Calculations on Pb2SbTaO6 (Amm2, no. 38) with DFT (PBEsol) yield a harmonic mean of the directional hole effective masses of 0.482 m₀.

With PBE+D3(BJ), we obtain for PbSnP2 (R3m) a harmonic mean of the directional hole effective masses of 0.408 m₀.